With r2SCAN, we obtain for O6 Ra2 Ru1 Y1 [Fm-3m] a mean net atomic charge of Ra from Bader analysis of 1.61 e, a mean net atomic charge of Y from Bader analysis of 2.19 e, a mean net atomic charge of Ru from Bader analysis of 2.12 e and a mean net atomic charge of O from Bader analysis of -1.26 e.

With r2SCAN, we obtain for Ag4 Mg1 Sb2 [R-3m] a mean net atomic charge of Mg from Bader analysis of 1.58 e, a mean net atomic charge of Ag from Bader analysis of -0.02 e and a mean net atomic charge of Sb from Bader analysis of -0.76 e.

Calculations on Hf2AsP [R3m] with r2SCAN yield a mean net atomic charge of Hf from Bader analysis of 1.70 e, a mean net atomic charge of As from Bader analysis of -1.49 e and a mean net atomic charge of P from Bader analysis of -1.90 e.

Calculations on Ag5 Al1 Y6 [Cmmm] with r2SCAN yield a mean net atomic charge of Y from Bader analysis of 1.57 e, a mean net atomic charge of Ag from Bader analysis of -1.58 e and a mean net atomic charge of Al from Bader analysis of -1.49 e.

Calculations on Ga3 Mg2 Zn1 [Fmmm] with r2SCAN yield a mean net atomic charge of Mg from Bader analysis of 1.58 e, a mean net atomic charge of Zn from Bader analysis of -0.61 e and a mean net atomic charge of Ga from Bader analysis of -0.85 e.

Calculations on Ag3AuSe2 [I4132] with r2SCAN yield a mean net atomic charge of Ag from Bader analysis of 0.35 e, a mean net atomic charge of Au from Bader analysis of -0.10 e and a mean net atomic charge of Se from Bader analysis of -0.47 e.

With r2SCAN, we obtain for Cr2 Ga1 Na1 O8 [C2/m] a mean net atomic charge of Na from Bader analysis of 0.91 e, a mean net atomic charge of Ga from Bader analysis of 2.09 e, a mean net atomic charge of Cr from Bader analysis of 2.22 e and a mean net atomic charge of O from Bader analysis of -0.93 e.

With r2SCAN, we obtain for Ni1 Pd1 Zr2 [Amm2] a mean net atomic charge of Zr from Bader analysis of 1.54 e, a mean net atomic charge of Ni from Bader analysis of -1.38 e and a mean net atomic charge of Pd from Bader analysis of -1.70 e.

With r2SCAN+rVV10, we obtain for Be1 Cl4 Sn1 [Pmn2$_1$] a mean net atomic charge of Be from Bader analysis of 1.72 e, a mean net atomic charge of Sn from Bader analysis of 1.38 e and a mean net atomic charge of Cl from Bader analysis of -0.78 e.

Calculations on SrAg8In4 [I4/mmm] with r2SCAN yield a mean net atomic charge of Sr from Bader analysis of 1.41 e, a mean net atomic charge of Ag from Bader analysis of -0.26 e and a mean net atomic charge of In from Bader analysis of 0.16 e.

With r2SCAN+rVV10, we obtain for Br8 Hg1 Pb4 [C2/m] a mean net atomic charge of Pb from Bader analysis of 1.21 e, a mean net atomic charge of Hg from Bader analysis of 0.01 e and a mean net atomic charge of Br from Bader analysis of -0.61 e.

Calculations on Hg1 Mn4 Pa1 S8 [R3m] with r2SCAN yield a mean net atomic charge of Hg from Bader analysis of 0.61 e, a mean net atomic charge of Mn from Bader analysis of 1.30 e, a mean net atomic charge of Pa from Bader analysis of 2.37 e and a mean net atomic charge of S from Bader analysis of -1.02 e.

Calculations on Ag2 Ce1 S3 [Cmmm] with r2SCAN yield a mean net atomic charge of Ag from Bader analysis of 0.47 e, a mean net atomic charge of Ce from Bader analysis of 1.97 e and a mean net atomic charge of S from Bader analysis of -0.97 e.

With r2SCAN, we obtain for B3 Mn4 [Pnma] a mean net atomic charge of Mn from Bader analysis of 0.59 e and a mean net atomic charge of B from Bader analysis of -0.79 e.

Calculations on Cu15 Pd2 Y2 [R-3m] with r2SCAN yield a mean net atomic charge of Y from Bader analysis of 1.80 e, a mean net atomic charge of Pd from Bader analysis of -0.47 e and a mean net atomic charge of Cu from Bader analysis of -0.18 e.

With r2SCAN, we obtain for Ir2 N1 Zr4 [Fd-3m] a mean net atomic charge of Zr from Bader analysis of 1.63 e, a mean net atomic charge of Ir from Bader analysis of -2.31 e and a mean net atomic charge of N from Bader analysis of -1.89 e.